MS0 gives a neutral Ge vacancy (next to 4 Si) in Ge3Si7C2 (space group Cm) (36-atom cell, from the pure elements) (remark: doubtful: it includes the strain energy of another functional's geometry) an E_form of 2.7 eV. r2SCAN meta-GGA predicts that a neutral Au monovacancy (V_Au) (12-fold site) in Bi2Au3Mg8 (space group Cmmm) (26-atom supercell, elemental reference states) has an E_form of 1.0 eV. PET-OMat-S (machine-learned potential) predicts that a neutral Al vacancy (site 3 of 3) in MgY2Pd3Al4 (space group P-4m2) (30-atom cell, from the pure elements) has an E_form of 0.6 eV. optB88-vdW predicts that a neutral C monovacancy (V_C) (site 1 of 4) in Ge3SiC4 (space group Pm) (32-atom supercell, elemental reference states) (remark: doubtful: it includes the strain energy of another functional's geometry) has an E_form of -0.8 eV. DFT (PBEsol) gives neutral antisite Ga on the Ag sublattice (Ga_Ag) (site 1 of 3) in Ga3ZnAg4La2 (space group P-4m2) (30-atom supercell, elemental reference states) an E_form of -0.6 eV. vdW-DF3-opt1 predicts that the neutral Te self-interstitial (Te_i) in AlY6Te2 (space group P-62m) (27-atom supercell, elemental reference states) (remark: doubtful: it includes the strain energy of another functional's geometry) has an E_form of -0.9 eV. r²SCAN+D3(BJ)-ATM gives a neutral Mo monovacancy (v_Mo) (site 2 of 6) in Mo14VHf (space group Cmmm) (32-atom supercell, elemental reference states) an E_form of 3.9 eV. HSE06 hybrid DFT predicts that neutral antisite Al on the Rh sublattice (Al_Rh) in Al6RhBa (space group P4/mmm) (32-atom supercell, elemental reference states) (remark: doubtful: it includes the strain energy of another functional's geometry) has an E_form of 2.4 eV. DFT-LDA predicts that a neutral P monovacancy (V_P) (next to 3 Al and 1 In) in AlInPSb (space group R3m) (32-atom supercell, elemental reference states) (remark: doubtful: it includes the strain energy of another functional's geometry) has an E_form of 2.0 eV. HSE06 hybrid DFT gives a neutral Y vacancy in YRh4Ga2Al (space group R-3m) (32-atom cell, from the pure elements) (remark: doubtful: it includes the strain energy of another functional's geometry) an E_form of 3.4 eV. PBEsol+D3(BJ) gives a neutral Cd interstitial in Cd8SSeTe6 (space group R3m) (48-atom cell, from the pure elements) (remark: doubtful: it includes the strain energy of another functional's geometry) an E_form of 1.4 eV. r2SCAN meta-GGA gives a neutral La monovacancy (V_La) (16-fold site) in Ag2Pt7La3 (space group C2/m) (36-atom supercell, elemental reference states) an E_form of 2.5 eV. HSE06 hybrid DFT gives a neutral Rh monovacancy (V_Rh) in Rh2BaB2 (space group I4/mmm) (25-atom supercell, elemental reference states) (remark: doubtful: it includes the strain energy of another functional's geometry) an E_form of 4.3 eV. DFT (PBEsol) predicts that a neutral Al monovacancy (V_Al) in AlCd2AgSe4 (space group I-42m) (32-atom supercell, elemental reference states) has an E_form of 4.5 eV. r2SCAN meta-GGA gives a neutral Ga monovacancy (V_Ga) (site 4 of 6) in Al2Ga6N3As5 (space group P1) (32-atom supercell, elemental reference states) (remark: doubtful) an E_form of 2.1 eV. PET-MAD-S 1.6 (machine-learned potential) predicts that a neutral W vacancy (site 1 of 4) in TaW4S9Te (space group R3m) (45-atom cell, from the pure elements) (remark: doubtful: it includes the strain energy of another functional's geometry) has an E_form of 5.6 eV. MACE-MPA-0 (machine-learned potential) predicts that a neutral Y monovacancy (V_Y) in WYN3 (space group R3c) (40-atom supercell, elemental reference states) has an E_form of 6.7 eV. DFT (PBEsol) predicts that neutral H at an interstitial site (H_i) in CuPdHf4 (space group P4/mmm) (54-atom supercell, elemental reference states) has an E_form of -0.7 eV. r2SCAN meta-GGA predicts that neutral antisite Al on the Ga sublattice (Al_Ga) (next to 1 Al, 8 Ga and 3 Y) in AlGa4Y (space group Pmma) (48-atom supercell, elemental reference states) (remark: doubtful: it includes the strain energy of another functional's geometry) has an E_form of 0.1 eV. r2SCAN meta-GGA predicts that a neutral Au vacancy in AuAg (space group P-3m1) (36-atom cell, Au-rich) has an E_form of 0.5 eV. HSE06 hybrid DFT predicts that neutral antisite Co on the P sublattice (Co_P) in CoTa4P (space group I422) (24-atom supercell, elemental reference states) (remark: doubtful: it includes the strain energy of another functional's geometry) has an E_form of 3.2 eV. DFT (PBEsol) predicts that a neutral Ba-on-Sr antisite in BaSr2Ag6 (space group P6/mmm) (27-atom cell, from the pure elements) has an E_form of 0.0 eV. DFT (PBEsol) predicts that neutral antisite Pt on the Fe sublattice (Pt_Fe) in PtFe4Hf (space group F-43m) (24-atom supercell, elemental reference states) has an E_form of -0.3 eV. r2SCAN meta-GGA gives a neutral Al monovacancy (V_Al) (site 3 of 3) in AlGaO3 (space group Cm) (30-atom supercell, elemental reference states) an E_form of 12.3 eV. PET-MAD-S 1.6 (machine-learned potential) predicts that a neutral Al vacancy (5-fold site) in La2Ag4ZnAl3 (space group C222) (30-atom cell, from the pure elements) has an E_form of 1.3 eV. HSE06 hybrid DFT gives the neutral S self-interstitial (S_i) in Zn2CdS3 (space group R3m) (24-atom supercell, elemental reference states) (remark: doubtful: it includes the strain energy of another functional's geometry) an E_form of 2.1 eV. SCAN+rVV10 predicts that neutral antisite Ca on the Pb sublattice (Ca_Pb) in Pb3Ca (space group Pm-3m) (supercell size: 32 atoms, chemical potential limit: Ca-rich) (remark: doubtful: it includes the strain energy of another functional's geometry) has an E_form of -1.2 eV. PET-OMat-S (machine-learned potential) predicts that a neutral Fe-on-V antisite in V3FeGaSe8 (space group R3m) (26-atom cell, from the pure elements) has an E_form of 1.4 eV. MACE-MPA-0 (machine-learned potential) predicts that neutral antisite Se on the Pb sublattice (Se_Pb) in Pb2MgS2Se (space group P-3m1) (24-atom supercell, elemental reference states) has an E_form of 2.0 eV. HSE06 hybrid DFT predicts that neutral antisite Pt on the Hf sublattice (Pt_Hf) in PdPtHfSc (space group F-43m) (32-atom supercell, elemental reference states) (remark: doubtful: it includes the strain energy of another functional's geometry) has an E_form of -1.4 eV. DFT (PBEsol) gives the neutral Ca self-interstitial (Ca_i) in AlRh3Ca2Si4 (space group P-4m2) (30-atom supercell, elemental reference states) an E_form of 3.0 eV. rev-vdW-DF2 predicts that a neutral Ga monovacancy (V_Ga) (next to 4 P) in Ga8P3As2Sb3 (space group P3m1) (48-atom supercell, elemental reference states) (remark: doubtful: it includes the strain energy of another functional's geometry) has an E_form of 3.5 eV.